Calculated properties

At the SevenNet-l3i5 (machine-learned potential) level, Ta2AlScO8 (space group P2) (remark: without LO-TO splitting) shows a highest optical phonon frequency at Γ of 806 1/cm.
According to PBEsol, Sc2GeSiO7 (space group Cm) (remark: without LO-TO splitting) has a highest optical phonon frequency at Γ of 1072 1/cm.